According to PET-MAD-S 1.6 (machine-learned potential), ordered Cd0.25Hg0.5Zn0.25Te0.25S0.75 (space group #38) (shear strain of +2.25% between the [010] and [001] directions) has a lowest optical-branch frequency at the BZ center (negative for an imaginary mode) of 19.49 cm-1.